Computed values

* individual iridium atom adsorbed on the (110) surface of copper under an equibiaxial compressive strain of 1.5%: r²SCAN+rVV10 (remark: the adatom is metastable, as it's lower once it enters or rearranges the surface) shortest adatom–Cu bond length at the global-minimum site 2.43 Å, adsorption height at the most stable site, measured from the clean surface's topmost atom 1.17 Å, Bader charge at the most stable site -0.55 e, adatom spin moment magnitude (Hirshfeld) at the preferred adsorption site 0.00 Bohr magnetons